Calculated properties

An O atom (neighbours Zn at 1.90 Å (which has 4 O), Zn at 1.93 Å (5 O), In at 2.05 Å (5 O)) in InGaZnO4 (amorphous) (defect-free, melt-quenched sample 3, broadened by 1 eV, energy scale aligned to the experimental peak of ZnO) was studied in r2SCAN with half a core hole (remark: such values missed their lab check; a learned potential made the glass), where its leading-edge position of the O K-edge XAS at σ_abs = 0.25 Mb equals 531.48 eV, its centroid energy of the O K-edge absorption spectrum between 528 and 548 eV equals 538.88 eV, its photon energy of the 1st of 4 absorption maxima at the oxygen K edge equals 534.5 eV, its O K-edge NEXAFS peak energy (2nd peak out of 4) equals 536.6 eV, its hν at O K-edge XAS peak 3 of 4 equals 542.0 eV and its O K-edge XANES peak energy (peak 4 of 4) equals 546.2 eV.